First-principles data

We ran an optimally tuned hybrid (PBE-based) on MgCN2 (R-3m, rhombohedral) and found that its min. direct gap minus E_g (optimally tuned hybrid DFT) is 0.74 eV, its tuned SR EXX fraction is 36.4 % and its Wannier function spread (tuning orbital) is 3.23 Å².
We ran an optimally tuned hybrid (PBE-based) on 3C-SiC and found that its min. direct gap minus E_g (optimally tuned hybrid DFT) is 3.48 eV, its tuned SR EXX fraction is 24.1 % and its Wannier function spread (tuning orbital) is 2.04 Å².